Simulation summary

CeZnGe (space group P63/mmc) / DFT-HSE06 / net magnetization: 0.5 μB/atom